DFT results

Within r²SCAN+rVV10, wurtzite AlN with In on 50% of the cation sites (stress-free, one quasi-random Al24In24N48 cell) is found to have a mean BEC of Al perpendicular to c of 2.59 e, a mean Z*33 of Al (3 ∥ c) of 2.72 e, a mean BEC of In perpendicular to c of 2.75 e, a mean Z*33 of In (3 ∥ c) of 2.92 e, a mean BEC of N perpendicular to c of -2.67 e and a mean Z*33 of N (3 ∥ c) of -2.82 e. A Ga atom (bonded to 4 O; 2.43 Å from the defect) at interstitial H (charge +1; as a hydroxyl; nearest metals Zn at 2.4 Å, Ga at 2.4 Å, In at 2.7 Å, Zn at 3.1 Å and In at 3.1 Å) in amorphous InGaZnO_x (In/Ga/Zn molar ratio 1/3/2) was studied in HSE06 on r²SCAN geometries (remark: such values missed their lab check; a learned potential made the glass), where its C_Q(⁷¹Ga) equals -16.5 MHz. Within HSE06 on r²SCAN geometries, an In atom (neighbours O at 2.03, 2.07, 2.16, 2.19 and 2.21 Å; nearest metal Ga at 2.96 Å; 2.46 Å from the defect) at an O vacancy (charge +1; the missing O was bonded to 4 In; nearest metals In at 2.1 Å, In at 2.2 Å, In at 2.4 Å, In at 2.5 Å and Ga at 3.4 Å) in amorphous In-Ga-O with In:Ga = 2:1 (remark: not checked against measurements; a learned potential made the glass; it may ionize in a larger cell; this method's Ga and In couplings were 30 to 70% too small in two measured radicals; the isotropic part lacks core polarization; this form is never the stable one in HSE06) is found to have a ¹¹⁵In isotropic hyperfine coupling constant of 249 MHz, a principal ¹¹⁵In hyperfine coupling constant of least magnitude of 243 MHz, a middle eigenvalue of the In-115 hyperfine matrix (ordered by magnitude) of 243 MHz and a ¹¹⁵In HFCC (largest-magnitude principal component) of 261 MHz. niobium antimonide (Nb5Sb4) in I4/m (r2SCAN-relaxed structure) was studied in PBEsol + Boltzmann transport with a constant mean free path (remark: the same calculation in r2SCAN missed its lab check), where its ordinary low-field Hall coefficient RH for B ∥ a at 295 K (negative for electrons) equals -1.40 ×10⁻¹⁰ m³/C, its RH (ordinary, B → 0, B ∥ c, T = 295 K, negative if electron-like) equals -11.2 ×10⁻¹⁰ m³/C and its low-field ordinary Hall constant at 295 K, averaged over field directions (positive if hole-like) equals -4.67 ×10⁻¹⁰ m³/C. the elementary step CHOH* + * → CH* + OH* on Si-terminated Mo3Si(110) was studied in rev-vdW-DF2 (remark: not checked against measurements), where its ΔEr (each adsorbed species calculated separately) equals -0.97 eV. Within rev-vdW-DF2, CH3N(CH3)CH2C(CH3)O/NiAl(110) with mixed Al/Ni termination (remark: this method missed its lab check) is found to have an Ead (negative = bound) of -1.59 eV and an E_form using CH4, H2O, NH3 and H2 gases as references of 3.83 eV. the dissociative attachment process e + WF4 → F + WF3⁻ in the gas phase was studied in B2GP-PLYP-D3(BJ)//ωB97X-D3(BJ) (remark: not checked against measurements), where its thermodynamic energy threshold E_thr at 0 K equals 4.22 eV. Within ωB97M-V//ωB97X-D3(BJ), the gas-phase dissociation HfCp(NH2)2⁺ → Hf(NH2)2⁺ + Cp (remark: not checked against measurements) is found to have a fragmentation energy at 0 K of 5.12 eV.